compound; case; method; remark; formation energy (charge +2) [eV]
V_O near the a-Al2O3/1L-MoS2 interface; molecular O2 reference state, Fermi level at E_v of the MoS2 monolayer, site bonded to 3 Al lying 3.7 Å into amorphous Al2O3 from interface 1; HSE06+D3(BJ); "one site in one model; includes a wider rearrangement of the stack; the defect moves or rebonds away from this site; not converged with the cell's size; a lower structure may be missing; not checked against measurements"; 0.54